Within EAM (force field), monoclinic FeCoPd4Ni10 in C2/m (+0.5% uniaxial strain along [010]) is found to have a mean atomic volume of 12.3 A^3/atom.